crystal; space group; case; functional; remark; substitution energy [eV]
Ir2Ga; P2/m; Rh substituting for Ir (next to 6 Ga and 7 Ir), 1 in 16; DFT-PBEsol; -; -0.49
trigonal Hf4S4SeTe3; P3m1; yttrium-on-hafnium substitution (next to 3 S and 3 Se), substituted fraction x = 1/12; rev-vdW-DF2; doubtful: it includes the strain energy of another functional's geometry; -0.59